bixbyite In2O3 (Ia-3), Be on In's site, charge -1, C1 symmetry, local vibrational mode: the 3rd highest of 3 found about its light atoms, mostly of atoms other than the defect's Be, in a phonon gap by r2SCAN meta-GGA (remark: its lab check passed, but had no case like this) → harmonic wavenumber 276 cm-1, harmonic wavenumber (¹⁸O in place of ¹⁶O at an O 1.66 Å from the defect's Be) 269 cm-1
theta-alumina, pair made of substitutional Si on the Al site and H in an interstitial position, charge +1, spin 1/2, on the Al site with 4 O at a mean 1.77 Å, about C1 symmetry, nucleus: O with 1 Si at 1.70 Å and 3 Al at 2.01 to 2.13 Å, 2.15 Å from the atom with the most spin by HSE06 hybrid DFT (remark: this charge is never the stable one) → principal ¹⁷O hyperfine value (smallest in size) -29.7 MHz, principal ¹⁷O hyperfine value (middle in size) -29.7 MHz, principal ¹⁷O hyperfine value (largest in size) -54.0 MHz, core-polarization part of the isotropic ¹⁷O hyperfine coupling 5.72 MHz
ZnInGaO4 (R3m), interstitial Al, ordered model, charge +3, no free-carrier scattering, 1e20 defects/cm³, averaged over directions by HSE06 (partly with r2SCAN force constants) + T-matrix and Boltzmann transport (remark: the same calculation in r2SCAN missed its lab check on dopants that give free carriers; the defect's scattering is probably a little low; the real, disordered material conducts heat much less well) → lattice thermal conductivity at 300 K (free paths limited by boundaries to 20 nm) 4.22 W/(m K), lattice thermal conductivity at 300 K (free paths limited by boundaries to 100 nm) 6.35 W/(m K), lattice thermal conductivity at 300 K (free paths limited by boundaries to 1000 nm) 9.87 W/(m K)
a free-standing (010) film of 6 cation layers cut from polar orthorhombic (Pmn21) HfO2, indexed on a 3.4 × 5.1 × 3.8 Å cell, with 1 H2O taken up on each face per 26 Å² cell by r2SCAN+rVV10 (remark: the same calculation in HSE06 missed its lab check; sensitive to the arrangement of H; the k-mesh can miss a band edge) → ionisation energy (from the bulk band edge, mean of both faces) 6.79 eV
H-terminated Si(110) (apart from the reaction site), band of the Si-H stretch of SiH bonded to three Si (2 modes per cell) at the reacting site before the step Br* + H* → HBr(g) (at two bonded surface atoms (Ge-Br and Ge-H)), 1.3 nm² cell by DFT (PBEsol) → mean length of the stretching bonds 1.505 Å
α-cristobalite SiO<sub>2</sub>(101) with 4.9 F atoms per nm², etch step (*O)2SiF2 + F(g) → (*O)SiF3 + *O• (F• breaking the Si-O back bond, from the Si side; once the site has reacted with 1 HF), 1.63 nm² cell by ωB97M-V//r2SCAN+rVV10 (remark: r2SCAN+rVV10 missed its lab check on barriers; a barrierless path may exist; a structure isn't fully relaxed; semilocal DFT tends to lower or remove radicals' barriers) → transition-state energy (relative to the separated reactants) 0.05 eV
substitutional Co on the Al site at the Σ7(321)[-111] symmetric tilt grain boundary in CsCl-type NiAl, 3.26 solute atoms per nm² by PBEsol + Landauer transport (remark: the same calculation in r2SCAN missed its lab check on pure metals' clean boundaries; the functionals differ widely on the added resistance; what a magnetic solute adds depends strongly on the functional; may not be converged) → specific resistance added to the clean boundary's 0.107 fΩ m², specific resistance 0.816 fΩ m², mean electron reflection probability 46.1 %, Landauer conductance per area 0.5653 ×10¹⁵ S/m²
amorphous Ga-Zn oxide (Ga:Zn = 1:5), O atom (bonded to 4 Zn; 3.75 Å from the defect) at an O vacancy (charge 0; the missing O was bonded to 1 Ga and 2 Zn; nearest metals Zn at 1.6 Å, Zn at 1.6 Å, Ga at 2.4 Å, Zn at 2.7 Å and Zn at 2.8 Å) by r2SCAN meta-GGA (remark: such values missed their lab check; a learned potential made the glass) → quadrupole coupling C_Q of ¹⁷O 2.27 MHz, field-gradient asymmetry η 0.79